## rhodium monoboride (RhB) [I4/mmm]
PET-OMat-S (machine-learned potential) results
volume per atom: 12.3 Å³ per atom

## Ga2Al2PAs3 [Fmm2], +0.75% biaxial strain in the (001) plane
GGA-PBEsol results
remark: without LO-TO splitting
highest Γ-point phonon frequency: 408 cm^-1

## SrHfO3 [Imma]
r2SCAN0 results
volume per atom: 13.5 Å³ per atom

## Pt4BP [P4/mmm]
HSE06 results
DOS within ~0.2 eV of EF: 0.198 states/eV per atom

## LuNbO4 [P4/nbm]
r²SCAN results
density: 7.859 g/cm^3
mean distance to the closest neighbouring atom: 1.958 Å
a-axis length: 5.279 Å
unit-cell edge length c: 5.032 Å
Nb–neighbour distance averaged over the 4 closest atoms: 1.888 Å

## TaCu5Al4 [P4/mmm]
PET-OMat-S (machine-learned potential) results
elastic modulus C44: 84.83 GPa
Poisson's ratio νH in the Hill approximation: 0.358
polycrystalline longitudinal elastic wave velocity vl: 5.041 km s⁻¹
speed of sound (shear waves, polycrystal): 2.371 km s⁻¹
Debye temperature from elastic constants: 333.8 K

## BaMg7O8 [P-6m2]
PET-OMat-S (machine-learned potential) results
remark: doubtful: the cell and its end members may not have kept one structure
mixing enthalpy with respect to P63/mmc BaO and P63/mmc MgO: 242.9 meV atom⁻¹

## Zn2GeTe4 [I-42m], -1.5% uniaxial strain along [100]
GGA-PBEsol results
remark: without LO-TO splitting
highest Γ-point phonon frequency: 219 cm^-1